According to r²SCAN+rVV10, ZnNb7S16 (space group P2/c) has a ρ of 4.29 g/cm3 and a cohesive energy (E_coh) of 5.16 eV atom⁻¹.

At the PBEsol level, TaNi12Si3 (space group Im-3m) shows a ρ of 9.34 g/cm3, an energy relative to the most stable decomposition products of 21 meV/atom and a total density of states (TDOS) at EF of 0.29 per eV per atom.

According to r2SCAN, Nb3Ag (space group C2/m, No. 12) has a ρ of 8.98 g/cm3, an energy relative to the most stable decomposition products of 18 meV/atom, a cohesive energy (E_coh) of 5.52 eV atom⁻¹ and a total density of states (TDOS) at EF of 1.10 per eV per atom.

According to r2SCAN, Y2Zn4ThO4S5 (space group P-4m2) has a ρ of 5.24 g/cm3, an energy relative to the most stable decomposition products of 60 meV/atom and a cohesive energy (E_coh) of 5.19 eV atom⁻¹.

According to r²SCAN+rVV10, Y2Th4SnSe12 (space group P-31m, No. 162) has a ρ of 5.91 g/cm3, an energy relative to the most stable decomposition products of 121 meV/atom and a cohesive energy (E_coh) of 5.48 eV atom⁻¹.

According to r2SCAN, ThAl4C4 (space group P4/n, No. 85) has a ρ of 5.71 g/cm3 and a cohesive energy (E_coh) of 5.98 eV atom⁻¹.

At the r²SCAN+U level, CuGaAlO4 (space group P4122) shows a ρ of 5.46 g/cm3.

According to r²SCAN+rVV10, BiAsO3 (space group P2_1/m, No. 11) has a ρ of 7.90 g/cm3, an energy relative to the most stable decomposition products of 33 meV/atom and a cohesive energy (E_coh) of 4.20 eV atom⁻¹.

At the r²SCAN+rVV10 level, BaO2 (space group Pa-3, No. 205) shows a ρ of 5.00 g/cm3 and a cohesive energy (E_coh) of 4.60 eV atom⁻¹. In the lab, BaO2 (tetragonal, I4/mmm) shows a density of 5.43 g/cm³.

According to r²SCAN+rVV10, Li4Zn2InSbS8 (space group P222, No. 16) has a ρ of 3.21 g/cm3, an energy relative to the most stable decomposition products of 15 meV/atom and a cohesive energy (E_coh) of 3.49 eV atom⁻¹.

At the r2SCAN level, Ga2Ti3O8 (space group P-3m1, No. 164) shows a ρ of 3.98 g/cm3 and a cohesive energy (E_coh) of 5.96 eV atom⁻¹.

At the r2SCAN level, LiHoTe2 (space group I41/amd) shows a ρ of 6.19 g/cm3 and an energy relative to the most stable decomposition products of 26 meV/atom.

At the r2SCAN level, HeHf18 (space group P-6m2) (no spin) shows a ρ of 13.05 g/cm3, a cohesive energy (E_coh) of 5.88 eV atom⁻¹ and a total density of states (TDOS) at EF of 0.591 per eV per atom.

At the r²SCAN+U level, Rb6Fe6SnSi17O48 (space group P1) shows a ρ of 3.08 g/cm3.

At the r2SCAN level, Ba3Lu3H2O6F (space group C2, No. 5) shows a ρ of 7.37 g/cm3, an energy relative to the most stable decomposition products of 12 meV/atom and a cohesive energy (E_coh) of 5.82 eV atom⁻¹.

According to r2SCAN, NaGa2Mo6N9 (space group P-6, No. 174) has a ρ of 6.75 g/cm3, a cohesive energy (E_coh) of 5.14 eV atom⁻¹ and a total density of states (TDOS) at EF of 0.104 per eV per atom.